Computed values

ordered In0.5Al0.5BN2 (P3m1) by LDA => direction-averaged hole mass m_h (harmonic mean) 0.916 m_e
Au4O3S3 (C2), +1% biaxial strain in the (001) plane by LDA (remark: doubtful: the gap is so narrow that the bands may be inverted) => direction-averaged hole mass m_h (harmonic mean) 2.518 m_e
YAl2N3 (P-3m1) by PBE (remark: without LO-TO splitting) => highest-frequency Γ mode without LO–TO splitting 699 1/cm
MgGeN2 (P3m1) by PBE => lowest optical-branch frequency at the BZ center (negative for an imaginary mode) 157.4 1/cm
Mg10InPb (P-62m) by LDA (VWN) => N(E) within ~0.4 eV of E_F 0.426 states/eV per atom
HfZrNbN3 (P3m1), +1% biaxial strain in the (0001) plane by PBE => volume 12 A^3/atom
Pb3Sn2Se2Te3 (I4mm), at 6 GPa by PBE (remark: doubtful) => minimum distance from Pb to its nearest neighbors 2.933 Å
HfS2, ultrathin sheet, +3% biaxial strain in its plane by MS2 => calculated band-gap energy 1.9 eV